{"compound": "vapor-phase conversion of ZrCl4 and CH3 into ZrCl3 and CH3Cl by an abstraction mechanism", "method": "ωB97M-V//ωB97X-D3(BJ)", "remark": "this method missed its lab check on transition metals' reaction enthalpies", "reaction enthalpy at 298 K [kJ/mol]": 115.9, "Gibbs energy of reaction at 100 °C and 1 bar [kJ/mol]": 109.4, "Gibbs energy of reaction at 200 °C and 1 bar [kJ/mol]": 108.2, "Gibbs energy of reaction at 300 °C and 1 bar [kJ/mol]": 107.3, "Gibbs energy of reaction at 400 °C and 1 bar [kJ/mol]": 106.6}